1. the reaction CH2CCCCH2* → CH2CC* + CH2C* on Ru/Si-terminated CsCl-type RuSi(110): optB88-vdW//rev-vdW-DF2 (remark: the same calculation in rev-vdW-DF2 missed its lab check) ETS − EIS, with the adsorbed reactant as initial state 0.74 eV, transition-state level on the energy profile, with the gas-phase reactant as zero -1.55 eV
2. reaction WH2F3(g) + e⁻ → WH2F2⁺(g) + F(g) + 2e⁻: PBE0-D3(BJ)//ωB97X-D3(BJ) (remark: not checked against measurements) thermochemical threshold at 0 K 12.99 eV
3. amorphous InGaZnO4 generated with a cooling rate of 270 K/ps, O atom (bonded to 1 In, 1 Ga and 1 Zn; to 1 In, 1 Ga and 2 Zn without the defect; 3.70 Å from the defect) at interstitial H (charge -1; as H on metal; nearest metals Zn at 1.6 Å, Zn at 2.0 Å, In at 2.7 Å, Ga at 2.8 Å and Zn at 3.1 Å): r2SCAN (remark: not checked against measurements; a learned potential made the glass; usually not the lowest form at this charge; includes a lasting rearrangement of the glass; without the cell's charged background, about 0.2 eV higher per unit of positive charge; with the core hole its sign may differ) initial-state O 1s core-level shift (CLS) from the mean O binding energy in the defect-free film -0.32 eV, defect-induced initial-state shift in the O 1s binding energy of the same atom -0.25 eV
4. α-cristobalite SiO2(101) slab with single (Q3) silanols at a coverage of 4.9 nm⁻², O atom (bonded to Mo) of intact adsorbed MoOCl4, θ = 0.61 nm⁻²: HSE06 ΔSCF on r2SCAN+rVV10 geometries (remark: its lab check passed, but had no case like this) O 1s binding energy (referenced to the vacuum level of the adsorbate-free surface, calibrated to one measured line) 538.13 eV, O 1s binding energy shift relative to the substrate peak 0.18 eV